Simulation summary

formula	case	theory	remark	result
amorphous HfO2 surface with an OH density of 6.7 nm⁻²	reaction O-H* + GaCl3 → O-GaCl2* + HCl, 1.19 nm² slab cell, gas phase at 10 Pa	transition-state theory on rev-vdW-DF2//r2SCAN+rVV10	this method missed its lab check on sticking probabilities; a by-product's leaving isn't counted; a lower path may exist; an upper limit; includes a surface proton's move; one patch of a glass that a learned potential made; the adsorbed product is no minimum; the products lie above the transition state; the saddle covers only an earlier part of the step; with estimated vibrations	log10 of the net rate per site in s⁻¹, ignoring competing reactions (150 °C) -1.5; log10 of the net rate per site in s⁻¹, ignoring competing reactions (250 °C) 1.1; log10 of the net rate per site in s⁻¹, ignoring competing reactions (350 °C) 2.9; log10 of the net rate per site in s⁻¹, ignoring competing reactions (450 °C) 3.8
bare TiN(100)	reaction TiBr4 → TiBr3* + Br* at a full inhibitor layer of aniline (bound by aniline → C6H6N* + ½ H2; 4.5 per nm²), less one molecule per cell,, 1.78 nm² cell, gas at 10 Pa	transition-state theory on optB88-vdW//r2SCAN+rVV10	not checked against measurements; from a constrained structure, not a true saddle; the product can fall back, so it assumes a further step that takes 1 s; the top may be a constrained point on the way into the layer; with estimated vibrations	log10 of the net rate per site in s⁻¹, ignoring competing reactions (250 °C) -6.4; log10 of the net rate per site in s⁻¹, ignoring competing reactions (400 °C) -7.9; log10 of the net rate per site in s⁻¹, ignoring competing reactions (550 °C) -8.8